YTeI, isolated sheet, keeping the BiTeI lattice | WC+SOC | computed smallest direct gap: 2.279 eV
wurtzite AlSb (P63mc) | HSEsol | computed smallest direct gap: 1.643 eV; vs experiment: AlSb (sphalerite, F-43m): smallest direct gap 2.38 eV
Tl2SnPbI6 (P4/mmm) | GW (G₀W₀@PBE) | computed smallest direct gap: 0.821 eV
InK$_{3}$Cl$_{6}$ (Fm-3m) | r2SCAN | computed smallest direct gap: 4.397 eV